Computed values

Ag5Ca3La3Mg (#44) / PBEsol / bulk modulus: 49 GPa
Sr3Mg2As4 (C2/m) / PBEsol / bulk modulus: 46 GPa
Hf3NbCN3 (Pm-3m) / r2SCAN / bulk modulus: 288 GPa
Ge2HfNi2Pd (#99) / PBEsol / bulk modulus: 165 GPa